First-principles data

DFT-LDA predicts that Ag3AsO3 in R3c has an electron effective mass m* of 1.11 mₑ.
HSE predicts that wurtzite-derived Zn₂PN₃ (under uniaxial strain of -1.2% in the [100] direction) has a longest P–X distance (X = first-shell neighbor) of 1.713 Å and an average transverse strain of 0.297 %.
GGA-PBEsol gives Au₈InSn₂ in C2/m a lowest ω_opt(Γ) (< 0 if imaginary) of 30.47 1/cm.
r²SCAN gives Pd4Ag in R-3m (-2% uniaxial strain along [11-20]) a c-axis lattice parameter of 34.58 Å, a calculated density of 11.59 g/cm³, an average nearest-neighbor distance ⟨dNN⟩ of 2.726 Å, a shortest bond length from Pd to its first coordination sphere of 2.726 Å, a longest Pd–X distance (X = first-shell neighbor) of 2.844 Å and an average transverse strain of 0.723 %.
GGA-PBEsol gives ScPt₂Co in P4/mmm a computed band gap of 0.0 eV.
r²SCAN predicts that NbRu₂Al in P4/mmm (ε_biax = -0.5% in the (100) plane) has a density of states within about 0.2 eV of the Fermi energy of 0.288 states/eV per atom, a ⟨vF⟩ of 4.674 10⁵ m/s, a strain energy Es of 1.181 meV atom⁻¹ and an average of the two in-plane principal stresses (tension taken as positive) of -2.333 GPa.
GGA-PBEsol gives OsFeNi₄ in Pmmm a mean atomic volume of 11 Å^3/atom.
r2SCAN+D3(BJ)-ATM gives CS2 in Pnma a computed direct gap Eg,dir of 3.329 eV.
HSE predicts that TiIr₇ in Fm3̄m has a computed band gap of 0.0 eV.
PET-OMAD-S (machine-learned potential) gives Y3ScIn4 in Im-3m (remark: without LO-TO splitting) a top zone-centre optical mode of 197 1/cm.
GGA-PBEsol predicts that CrPd₅Te in P4/mmm (external pressure of 4 GPa) has a mean atomic volume of 16 Å^3/atom.
GGA-PBEsol gives AuCd₂SnBi in P3m1 a computed band gap of 0.0 eV.